Computed values

At the TM level, a neutral vacancy on the Zn sublattice (V_Zn) (site 1 of 2) in monoclinic BeZnTe2 (Cm, No. 8) (32-atom cell, from the pure elements) (remark: doubtful: it includes the strain energy of another functional's geometry) shows a defect formation enthalpy ΔHf of 2.16 eV.
According to HSE06, L12 TaRh3(111) surface (17.8 Å film) has a calculated band gap of 0.00 eV.
At the PBEsol level, BaNiSb (P213) shows a lowest q = 0 optical phonon frequency ν_opt (minus sign if imaginary) of 45.75 cm⁻¹.
At the PBEsol level, monoclinic K2HOBr(010) surface (P21/m, No. 11) (6.3 Å film) shows a calculated band gap of 3.05 eV.
At the PBEsol level, a neutral vacancy on the Hf sublattice (V_Hf) (next to 6 S) in a sheet of Hf2SnS5Se (27-atom cell, from the pure elements) shows a defect formation enthalpy ΔHf of 6.73 eV.
At the r2SCAN level, orthorhombic V2AuS4 (Imm2, No. 44) shows a cell parameter a of 3.204 angstrom, a cell parameter along the b axis of 14.91 angstrom and a c-axis length of 5.564 angstrom.
At the PBEsol level, a Te-for-Se substitution (Te_Se) (site 2 of 2) in orthorhombic Hg4SSe3 (Pmn21, No. 31) (1 in 12) shows an energy of substitution of 0.20 eV.
According to PET-OMat-S (machine-learned potential), neutral Hf on the Rh site (Hf_Rh) in monoclinic Hf3Rh2CuGaAl2 (Cm, No. 8) (27-atom cell, from the pure elements) has a defect formation enthalpy ΔHf of 3.66 eV.
At the HSE06 level, the (10-10) surface of Hf2AsP (R-3m) (4.3 Å film) (remark: doubtful: it includes the strain energy of another functional's geometry) shows a surface formation energy of 1.29 J m-2.
According to r2SCAN, tetragonal SrCuZnGe2 (P4/nmm, No. 129) (remark: doubtful) has a N(E) within ~0.2 eV of EF of 0.290 states/eV per atom.
At the BEEF-vdW level, a neutral Ga vacancy (7-fold site) in HfV6Ga6 (Immm) (26-atom cell, from the pure elements) (remark: doubtful: it includes the strain energy of another functional's geometry) shows a defect formation enthalpy ΔHf of 2.29 eV.
According to r2SCAN, a neutral vacancy on the Sn sublattice (V_Sn) in trigonal Ca3PtGa3Sn2 (P31m, No. 157) (27-atom cell, from the pure elements) has a defect formation enthalpy ΔHf of 0.90 eV.
According to PBEsol, tetragonal MgZn4S3Se2 (I-4m2, No. 119) has a volume per atom of 21.1 A^3/atom.
At the HISS level, a Mg-for-Cr substitution (Mg_Cr) (site 1 of 2) in rhombohedral ScVCr2O6 (R3, No. 146) (1 in 8) (remark: doubtful) shows a calculated maximum gap around the Fermi energy of 1.570 eV.
At the LDA level, tetragonal Ti6MoCu(100) surface (I4/mmm, No. 139) (10.7 Å film) shows a N(E) within ~0.2 eV of EF of 1.238 states/eV per atom.
According to PBEsol, cubic Ti2NbIn(110) surface (Fm-3m, No. 225) (9.2 Å film) has a N(E) within ~0.2 eV of EF of 1.266 states/eV per atom.
According to HSE06, neutral In on the Al site (In_Al) (site 3 of 3) in tetragonal InAl5 (P4/mmm, No. 123) (54-atom cell, In-rich) (remark: doubtful: it includes the strain energy of another functional's geometry) has a defect formation enthalpy ΔHf of 0.57 eV.
According to MACE-MPA-0 (machine-learned potential), ErZn2 (Imma) has a volume per atom of 19.7 A^3/atom.
According to PET-OMat-S+D3(BJ) (machine-learned potential), a Sb-for-Te substitution (Sb_Te) (site 5 of 5) in triclinic Bi4STe5 (P1, No. 1) (1 in 15) has an energy of substitution of 0.75 eV.
At the r2SCAN level, orthorhombic TbSeO3Cl(010) surface (Pnma, No. 62) (3.5 Å film) shows an electron affinity (EA) of 4.29 eV.
According to PBEsol, an As-for-N substitution (As_N) in orthorhombic ZnAlNO (Pca21, No. 29) (1 in 8) has a calculated maximum gap around the Fermi energy of 1.408 eV and a calculated ε(lowest unoccupied) − ε(highest occupied) of 1.408 eV.
At the r2SCAN+rVV10 level, the (110) surface of full-Heusler HfNi2Sn (Fm-3m) (6.6 Å film) shows a surface formation energy of 1.89 J m-2.
According to HSE06, the (101) surface of MgLa2Cu2 (P4/mbm) (3.5 Å film) has a N(E) within ~0.2 eV of EF of 0.870 states/eV per atom.
At the PET-MAD-S 1.6 (machine-learned potential) level, Si substituting for Ga in Ti4Ru5Ga (P4/mmm) (1 in 4) shows an energy of substitution of -0.40 eV.
At the GAM level, Tc substituting for Mn in a sheet of Mn2NiO8 (1 in 6) shows a total spin moment ms of the cell of 6 μ_B and a largest single-site spin moment (m_max) of 1.398 μ_B.
According to HSE06+D3(BJ), neutral Ga on the In site (Ga_In) (next to 1 Ga and 3 Se) in trigonal InGa2AlSe4 (P3m1, No. 156) (48-atom cell) has a calculated maximum gap around the Fermi energy of 1.528 eV and a calculated ε(lowest unoccupied) − ε(highest occupied) of 1.528 eV.
At the HSE06 level, monoclinic Ca2Ti2SnO8(110) surface (C2/m, No. 12) (15.8 Å film) shows a calculated direct band gap of 4.691 eV.
According to PBEsol, rhombohedral VPd2Au(11-20) surface (R3m, No. 160) (4.1 Å film) (remark: doubtful) has a N(E) within ~0.2 eV of EF of 1.016 states/eV per atom.
At the HSE12 level, L21 UNi2In shows a calculated band gap of 0.00 eV. As measured, UNi2In (Fm-3m) has a band gap of 0 eV (MnCu2Al type, a metal, no gap).
At the optB88-vdW level, tetragonal Au8Sb(100) surface (I4/mmm, No. 139) (8.9 Å film) (remark: doubtful) shows a N(E) within ~0.2 eV of EF of 0.363 states/eV per atom.
According to PBEsol, hexagonal ScPdGa(10-10) surface (P-62m, No. 189) (18.9 Å film) has an E_vac − EF of 3.89 eV.
According to HSE12s, tetragonal HfFe4Ge2 (P42/mnm, No. 136) has a calculated band gap of 0.00 eV.